Simulation summary

When PuRu₃C [Pm3̄m, cubic] is calculated with HSE06, the magnetization M is 0.80 μ_B/atom.

When CoCu₃Al [I4mm, tetragonal] is calculated with PBEsol, the formation energy is 0.01 eV/atom.

We ran HSE06 on Na₂CuBi₃ZrS₈ [C2/m, monoclinic] and found that its theoretical lowest direct bandgap is 2.077 eV.

When ScGaO₃ [P6₃/mmc, hexagonal] is calculated with GW (G₀W₀@PBEsol), the theoretical lowest direct bandgap is 3.561 eV.

When Mg₂La₃Sn [Cmmm, orthorhombic] (+1.2% uniaxial strain along [010]) is calculated with PBEsol, the average DOS within approximately ±0.2 eV of the Fermi level is 0.962 states/eV per atom, the strain energy is 0.425 meV atom⁻¹ and the uniaxial normal stress (compression negative) is 0.424 GPa.

When PuSe₂ (plutonium diselenide) [P4/nmm, tetragonal] (+1% biaxial strain in the (001) plane) is calculated with TASK, the magnetization M is 1.65 μ_B/atom.

When In₂AlSb₃ [Imm2, orthorhombic] is calculated with PBEsol (remark: without LO-TO splitting), the highest Γ-point phonon frequency is 300 cm-1.

When Zn₃STe₂ [Imm2, orthorhombic] is calculated with PBEsol (remark: doubtful), the direction-averaged hole mass m_h (harmonic mean) is 0.213 m_e.